DFT results

Compound & Symmetry & Theory & Calculated E_g [eV] & experimental value \\
\hline
CsLu2F7 & Cmmm & HSE06 & 8.81 & - \\
hexagonal Ba2(NO3)(OH)3 & P-62m, #189 & DD-r2SCANH with spin-orbit coupling & 6.52 & - \\
cubic K2RhGaH6 & Fm-3m, #225 & HSE06 & 1.46 & - \\
tetragonal Li5Pd2 & P4/mbm, #127 & r2SCAN+rVV10 & 0.00 & - \\
YCuCl & P-3m1 & optB86b-vdW & 0.00 & - \\
rhombohedral magnesium carbodiimide & R-3m, #166 & HSE06 & 5.05 & - \\
monoclinic Ca3Zr2TiO9 & P21/c, #14 & r2SCAN & 3.61 & - \\
orthorhombic Rb2SnBi2 & Ibam, #72 & G0W0 with spin-orbit coupling & 0.66 & - \\
tetragonal Ge4Si & I41/a, #88 & HSE06 & 1.05 & Ge0.8Si0.2 (alloy, Fd-3m): band gap 0.86 eV (single crystal) \\
SrZnGe & P63/mmc & r2SCAN+rVV10 & 0.00 & - \\
CsYHgSe3 & Cmcm & r2SCAN+rVV10 & 1.83 & band gap 2.54 eV (orthorhombic, single crystal, (001) face, measured on (001) crystal face) \\
tetragonal LiSc3O4 & I4/mmm, #139 & r2SCAN & 0.00 & - \\